Computed values

TiNbO4 (space group I-4m2) | r2SCAN+U | Ti 3d PDOS at E_F (states/eV/Ti atom): 0.55 | Nb 4d PDOS at E_F (states/eV/Nb atom): 0.57 | O 2p PDOS at E_F (states/eV/O atom): 0.035
Ti2IrZn2 (space group Cmmm) | r2SCAN | electric field gradient V_zz at Ir: -3.13 ×10²¹ V/m² | Ir quadrupolar asymmetry parameter η_Q: 0.42
orthorhombic Sr2In (space group Cmcm) | r2SCAN | electric field gradient V_zz at In: 1.11 ×10²¹ V/m² | In quadrupolar asymmetry parameter η_Q: 0.37 | size of the In NMR quadrupolar coupling C_Q: 20.7 MHz | highest nuclear quadrupole resonance frequency of indium: 3.40 MHz
orthorhombic Bi2TiO5 (space group Cmcm) | r2SCAN shifted to the HSE06 gap | direct-transition absorption onset at α = 10 × 10⁴ cm⁻¹: 3.80 eV
orthorhombic CaIrIn4 (space group Pmma) | HSE06 + spin-orbit coupling | Seebeck coefficient at zero doping and T = 300 K: 2 μV K⁻¹ | Seebeck coefficient at zero doping and T = 600 K: 3 μV K⁻¹ | Seebeck coefficient at zero doping and T = 900 K: 4 μV K⁻¹
triclinic CaAg6F12 (space group P-1) | r2SCAN | formation energy relative to the convex hull: 42 meV atom⁻¹ | energy of cohesion: 3.29 eV/atom | D_calc: 5.30 g/cm³
Sr2Mn(OH)6 (space group P21/c) | r2SCAN + spin-orbit coupling | Mn orbital moment for magnetization along the b axis: 0.002 μ_B | Mn orbital moment for magnetization along [3 0 −2]: 0.002 μ_B
amorphous As15Se61Te24 | r2SCAN | static dielectric constant: 13.149
rhombohedral NaPb2IrO6 (space group R3) | r2SCAN | size of the Ir NMR quadrupolar coupling C_Q: 85.7 MHz | highest nuclear quadrupole resonance frequency of iridium: 42.9 MHz
monoclinic Ni5Rh2 (space group C2/c) | r2SCAN + spin-orbit coupling | Rh orbital moment for magnetization along the b axis: 0.067 μ_B | Rh orbital moment for magnetization along [403]: 0.067 μ_B
orthorhombic Zr6Rh5Pt (space group Immm) | r2SCAN | electric field gradient V_zz at Pt: 2.95 ×10²¹ V/m² | Pt quadrupolar asymmetry parameter η_Q: 0.15
tetragonal Fe4CoPtSi2 (space group P-4m2) | r2SCAN + spin-orbit coupling | orbital contribution to the Si magnetic moment with spins oriented along the c axis: -0.004 μ_B | m_orb(Si) for M ∥ a: -0.004 μ_B